Calculated properties

Q: What does HSE06 ΔSCF on r2SCAN+rVV10 geometries give for a surface Hf atom (bonded to 5 O and N; 1.3 Å below the surface's top heavy atom; one of 4 alike) of aminated monoclinic HfO2(001) (bridging NH2: 3.8 nm⁻², bridging OH: 3.8 nm⁻²) (remark: its lab check passed, but had no case like this; the surface is metastable, as it has a lower form; its calibration, in a metal, may not carry over; less sure for a transition metal in a compound)?
A: The Hf 4f7/2 binding energy (referenced to the vacuum level, calibrated to one measured line) is 20.57 eV.